With GGA-PBEsol, we obtain for RbYTe$_2$ (#166) a static dielectric constant of 13.0.
Calculations on Rb2TiCl2Br4 (C2/m) with GGA-PBEsol yield a static dielectric constant of 11.5.
With r2SCAN meta-GGA, we obtain for MgSnN$_2$ (#8) (fixed MgGeN$_2$ cell) a static dielectric constant of 8.6.
With GGA-PBEsol, we obtain for Ga$_3$AlPAs$_3$ (#25) ((001) plane strained biaxially by +1%) (remark: doubtful) a static dielectric constant of 14.1.
Calculations on Sr2TaNbO7 (Cm) (-1.5% biaxial strain in the (001) plane) with GGA-PBEsol yield a static dielectric constant of 9.9.
With GGA-PBEsol, we obtain for Sc$_3$InAlN$_5$ (#160) a static dielectric constant of 39.0.
Calculations on Rb$_3$WO$_3$F$_3$ (#146) (fixed K$_3$WO$_3$F$_3$ cell) with r2SCAN+D3(BJ) yield a static dielectric constant of 6.0.
Calculations on LiAg2In3O6 (C2/m) with r2SCAN meta-GGA (remark: doubtful) yield a static dielectric constant of 9.1.
With GGA-PBEsol, we obtain for RbMgH2F (P4/mmm) (+2.25% uniaxial strain along [110], other dimensions held) a static dielectric constant of 8.9.
With GGA-PBEsol, we obtain for CaTaNO2 (P4mm) a static dielectric constant of 32.7.
With GGA-PBEsol, we obtain for RbTlO$_2$ (#160) (remark: doubtful) a static dielectric constant of 13.6.
With r2SCAN meta-GGA, we obtain for MgGa2Se2Te2 (C2) a static dielectric constant of 9.6.
With r2SCAN meta-GGA, we obtain for ZnSiPSb (#9) ((001) plane strained biaxially by +1.5%) (remark: doubtful) a static dielectric constant of 13.9.
With r2SCAN meta-GGA, we obtain for ramsdellite TiO2 (Pnma) (+2.4% biaxial strain in the (100) plane) a static dielectric constant of 102.6. In the lab, unstrained TiO2 (phase not stated) shows a static permittivity of 100 (typical value).
Calculations on RbKS5 (Cm) (at 4.5 GPa) with GGA-PBEsol (remark: doubtful) yield a static dielectric constant of 7.2.
With r2SCAN+D3(BJ)-ATM, we obtain for Mg$_2$TiO$_4$ (#164) a static dielectric constant of 9.3. Measurements on Mg2TiO4 (Fd-3m) find a static permittivity of 14.2 (ceramic, at microwave frequency).